First-principles data

monoclinic HfO2, lithium–titanium complex (Li_i–Ti_Hf), charge -1, spin 1, about C1 symmetry, nucleus: Ti with 7 O at 2.09 to 2.38 Å and 1 Li at 2.31 Å, part of the defect and with the most spin by DFT-HSE06 (remark: transition-metal guests' couplings missed their lab check; much of the isotropic part may be the PAW potential's error; the orbital term is left out, and may be large) -> isotropic ⁴⁷Ti hyperfine coupling a 39.2 MHz
tetragonal SrTiO3 in I4/mcm, Hg on Ti's site, charge -1, spin 1/2, about C1 symmetry, nucleus: Ti with 6 O at 1.87 to 2.08 Å, 3.93 Å from the atom with the most spin by DD-PBE0 on HSE06 geometries (remark: this charge is never the stable one; some of the distortion may be the host's own) -> isotropic ⁴⁷Ti hyperfine coupling a -6.94 MHz, axial ⁴⁷Ti hyperfine coupling b (A∥ = a + 2b) -1.60 MHz, quadrupole coupling eQVzz/h of ⁴⁷Ti -20.1 MHz, net spin on the atom (in its Voronoi cell) 0.013 electrons
rutile TiO2 in P42/mnm, gallium–aluminum complex (Ga_Ti–Al_Ti), charge -1, spin 1/2, about C1 symmetry, nucleus: Ti with 6 O at 1.82 to 2.19 Å, 2.19 Å from the atom with the most spin by DFT-HSE06 (remark: this charge is never the stable one) -> isotropic ⁴⁷Ti hyperfine coupling a 2.43 MHz, axial ⁴⁷Ti hyperfine coupling b (A∥ = a + 2b) -0.14 MHz, quadrupole coupling eQVzz/h of ⁴⁷Ti -15.9 MHz, field-gradient asymmetry η 0.48, net spin on the atom (in its Voronoi cell) -0.017 electrons, net s spin on the atom (in its PAW sphere) -0.001 electrons
β-Si3N4 in P63/m, C on Si's site next to Ti on Si's site, charge -3, spin 1/2, about C1 symmetry, nucleus: Ti with 4 N at 1.91 to 2.07 Å, part of the defect and with the most spin by DFT-HSE06 (remark: transition-metal guests' couplings missed their lab check; much of the isotropic part may be the PAW potential's error; the orbital term is left out, and may be large) -> isotropic ⁴⁷Ti hyperfine coupling a 46.6 MHz
beta-Ga2O3 in C2/m, Al on Ga's site next to Ti on Ga's site, charge 0, spin 1/2, on the Ga site with 6 O at a mean 2.00 Å and the Ga site with 6 O at a mean 2.00 Å, about C1 symmetry, nucleus: Ti with 6 O at 1.96 to 2.15 Å, part of the defect and with the most spin by DFT-HSE06 (remark: transition-metal guests' couplings missed their lab check; much of the isotropic part may be the PAW potential's error; the orbital term is left out, and may be large) -> isotropic ⁴⁷Ti hyperfine coupling a 38.8 MHz
Hf1 O4 Si1 in I41/amd, hydrogen–titanium complex (H_i–Ti_Hf), charge 0, spin 1/2, about C1 symmetry, nucleus: Ti with 8 O at 2.03 to 2.33 Å, part of the defect and with the most spin by r2SCAN on HSE06 geometries (remark: transition-metal guests' couplings missed their lab check; much of the isotropic part may be the PAW potential's error; the orbital term is left out, and may be large; in a test radical the isotropic part was over 25% off the all-electron value) -> isotropic ⁴⁷Ti hyperfine coupling a 27.1 MHz